First-principles data

At the ωB97M-V/SMD//B3LYP-D4 with 12 explicit outer waters and a learned potential's vibrations level, the aqueous conversion of [ScCl2(H2O)5]⁺ (pentagonal bipyramidal, singlet) to [ScCl2(H2O)4]⁺ (octahedral, singlet) (balanced by liquid water) (remark: not checked against measurements; unsure by about 10 kJ/mol) shows a standard Gibbs energy change at 25 °C of 2.0 kJ/mol. At the r²SCAN ΔSCF on r²SCAN+rVV10 geometries level, a surface Ni atom (bonded to 4 Si, and to Cl and Mo of the adsorbate; 0.3 Å above the adsorbate-free surface's top heavy atom) beside intact adsorbed MoOCl4 on clean NiSi(010) surface (indexed in Pnma with b as the shortest axis) (adsorption density 0.89 nm⁻²) (remark: its lab check passed, but had no case like this; the thin slab distorts; the surface is metastable, as it has a lower form; its calibration, in a metal, may not carry over; at best metastable, as a reacted form is lower) shows a core-level Ni 2p3/2 binding energy (from the Fermi level, calibrated to one measured line) of 852.98 eV. At the LAK on r²SCAN geometries level, an O atom (bonded to 1 In and 2 Zn; 2.75 Å from the defect) at interstitial H (charge +1; as a hydroxyl; nearest metals Ga at 2.5 Å, Zn at 2.5 Å, Zn at 2.6 Å, Zn at 2.7 Å and In at 2.8 Å) in amorphous multicomponent oxide with In, Ga and Zn cations in a mole ratio of 1:1:4 (remark: such values missed their lab check; a learned potential made the glass) shows a quadrupole coupling C_Q of ¹⁷O of 4.24 MHz. According to r²SCAN-D4//PBE0-D3(BJ), the gas-phase reaction MoOCl3 → MoOCl2 + Cl has a bond dissociation enthalpy at 298 K of 348.4 kJ/mol.